Simulation summary

| Formula | Case | Method | Remark | Result |
|---|---|---|---|---|
| the reaction Al(CH3)3F* → Al(CH3)3* + F* on Mo(111) | - | harmonic transition-state theory on RPBE//rev-vdW-DF2 | the saddle is mainly another motion than the bond's breaking | log10 kf(200 °C) in s⁻¹ 9.0; log10 kf(300 °C) in s⁻¹ 9.6; log10 kf(400 °C) in s⁻¹ 9.9; log10 of the reverse rate constant in s⁻¹ at 300 °C, per site at unit coverages 0.9 |
| the reaction CCHCC* → CHC* + C2* on Ir(211) | - | harmonic transition-state theory on optB88-vdW//rev-vdW-DF2 | the same calculation in rev-vdW-DF2 missed its lab check on barriers | log10 kf(200 °C) in s⁻¹ 3.1; log10 kf(300 °C) in s⁻¹ 4.9; log10 kf(400 °C) in s⁻¹ 6.3; log10 of the reverse rate constant in s⁻¹ at 300 °C, per site at unit coverages -2.8 |
| the reaction CH2C(O)CHC(CH2)O* → CH2C(O)CHC(CH)O* + H* on Ru(10-11) | - | harmonic transition-state theory on rev-vdW-DF2 | this method missed its lab check on barriers | log10 kf(200 °C) in s⁻¹ 5.8; log10 kf(300 °C) in s⁻¹ 7.1; log10 kf(400 °C) in s⁻¹ 8.1; log10 of the reverse rate constant in s⁻¹ at 300 °C, per site at unit coverages 6.7 |
| elementary step *SiH3Cl → *SiH3 + *Cl on tetragonal-phase MoSi2(110) with mixed Mo/Si termination | - | harmonic transition-state theory on r2SCAN+rVV10//rev-vdW-DF2 | the same calculation in rev-vdW-DF2 missed its lab check on barriers; it probably has a faster way to split | log10 kf(200 °C) in s⁻¹ 11.4; log10 kf(300 °C) in s⁻¹ 11.6; log10 kf(400 °C) in s⁻¹ 11.8; log10 of the reverse rate constant in s⁻¹ at 300 °C, per site at unit coverages 10.5; reactive sticking coefficient at 300 °C (log10) 0.0 |
| reaction CN* → C* + N* on Mo/N-terminated β-Mo2N(001) | - | harmonic transition-state theory on rev-vdW-DF2 | this method missed its lab check on barriers; a lower path, on which other bonds change too, may exist | log10 kf(200 °C) in s⁻¹ -7.3; log10 kf(300 °C) in s⁻¹ -3.8; log10 kf(400 °C) in s⁻¹ -1.3; log10 of the reverse rate constant in s⁻¹ at 300 °C, per site at unit coverages -12.6 |
| surface reaction Si3H8_ads → SiH3SiH2_ads + SiH3_ads on C54 TiSi2(111), Si termination | - | harmonic transition-state theory on RPBE//rev-vdW-DF2 | an earlier saddle may be higher; it probably has a faster way to split; the reactant is unbound in this method, so this means little | log10 kf(200 °C) in s⁻¹ 9.1; log10 kf(300 °C) in s⁻¹ 9.7; log10 kf(400 °C) in s⁻¹ 10.1 |
| splitting of surface-bound SiCl3OC(CH3)(CHC(CH3)(O)) into surface-bound acac and SiCl3 fragments on the NiSi2(111) slab terminated by silicon | acac: acetylacetonate | harmonic transition-state theory on r2SCAN+rVV10//rev-vdW-DF2 | the same calculation in rev-vdW-DF2 missed its lab check on barriers; a lower, chelated state may have been missed; only an estimate, as no saddle converged | log10 kf(200 °C) in s⁻¹ -1.4; log10 kf(300 °C) in s⁻¹ 1.1; log10 kf(400 °C) in s⁻¹ 2.9 |
| reaction Rh(C2H4)2(Cp)* + O* → Rh(C2H4)2* + cyclo[CH(O)CHCHCHCH]* on Rh(211) | - | harmonic transition-state theory on r2SCAN+rVV10//rev-vdW-DF2 | the same calculation in rev-vdW-DF2 missed its lab check on barriers; the barrier may be far too high, as the path may not begin at the reactant's lowest pose; only an estimate, as no saddle converged; the slab's lower magnetic state isn't used | log10 k_fwd (s⁻¹ per site, unit coverages) at 200 °C 5.0; log10 k_fwd (s⁻¹ per site, unit coverages) at 300 °C 6.5; log10 k_fwd (s⁻¹ per site, unit coverages) at 400 °C 7.5 |
| the reaction H2* → 2 H* on Al/Sc-terminated Al3Sc(111) precovered with 10.3 H per nm² | 1.16 nm² cell | harmonic transition-state theory on optB88-vdW//rev-vdW-DF2 | the same calculation in rev-vdW-DF2 missed its lab check on clean surfaces' barriers | log10 kf(200 °C) in s⁻¹ 5.7; log10 kf(300 °C) in s⁻¹ 6.9; log10 kf(400 °C) in s⁻¹ 7.7; log10 of the reverse rate constant in s⁻¹ at 300 °C, per site at unit coverages 5.5; decadic logarithm of the reactive sticking coefficient at 300 °C in the absence of blocking by the layer -6.7 |
| reaction Ti(CH3CH(CH3)O)2* → Ti(CH3CH(CH3)O)* + CH3CH(CH3)O* on N/Ti-terminated TiN(100) | - | harmonic transition-state theory on r2SCAN+rVV10//rev-vdW-DF2 | the same calculation in rev-vdW-DF2 missed its lab check on barriers | log10 kf(200 °C) in s⁻¹ -10.4; log10 kf(300 °C) in s⁻¹ -6.3; log10 kf(400 °C) in s⁻¹ -3.5; log10 of the reverse rate constant in s⁻¹ at 300 °C, per site at unit coverages 8.3 |
| reaction SiOC(CH3)(CHC(CH3)(O))* → acac* + Si* on Si-terminated IrSi(011) (axes b < a < c) | acac: acetylacetonate | harmonic transition-state theory on optB88-vdW//rev-vdW-DF2 | the same calculation in rev-vdW-DF2 missed its lab check on barriers | log10 kf(200 °C) in s⁻¹ 4.2; log10 kf(300 °C) in s⁻¹ 6.1; log10 kf(400 °C) in s⁻¹ 7.5; log10 of the reverse rate constant in s⁻¹ at 300 °C, per site at unit coverages 9.8 |
| the reaction CH2C(CH)OH* → CH2C(CH)O* + H* on Ni(111) | - | harmonic transition-state theory on RPBE//rev-vdW-DF2 | - | log10 kf(200 °C) in s⁻¹ 3.2; log10 kf(300 °C) in s⁻¹ 5.0; log10 kf(400 °C) in s⁻¹ 6.2; log10 of the reverse rate constant in s⁻¹ at 300 °C, per site at unit coverages 7.0 |
| elementary step Al(CH3)2ClI* + * → Al(CH3)2I* + Cl* on Al3Ti(110) with Al termination | - | harmonic transition-state theory on optB88-vdW//rev-vdW-DF2 | the same calculation in rev-vdW-DF2 missed its lab check on barriers; a lower path, on which other bonds change too, may exist | log10 kf(200 °C) in s⁻¹ 5.1; log10 kf(300 °C) in s⁻¹ 6.5; log10 kf(400 °C) in s⁻¹ 7.5 |
| RuCl(CO)3* → RuCl(CO)2* + CO* on Al-terminated RuAl(100) | - | harmonic transition-state theory on RPBE//rev-vdW-DF2 | the saddle has no imaginary mode on a rigid slab | log10 kf(200 °C) in s⁻¹ 8.4; log10 kf(300 °C) in s⁻¹ 9.2; log10 kf(400 °C) in s⁻¹ 9.8; log10 of the reverse rate constant in s⁻¹ at 300 °C, per site at unit coverages 3.3 |
| Co–CO bond cleavage in adsorbed Co(CO), giving Co* + CO*, on Co/Si-terminated CoSi2(110) | - | harmonic transition-state theory on r2SCAN+rVV10//rev-vdW-DF2 | the same calculation in rev-vdW-DF2 missed its lab check on barriers | log10 kf(200 °C) in s⁻¹ 5.8; log10 kf(300 °C) in s⁻¹ 7.0; log10 kf(400 °C) in s⁻¹ 7.8; log10 of the reverse rate constant in s⁻¹ at 300 °C, per site at unit coverages 6.2 |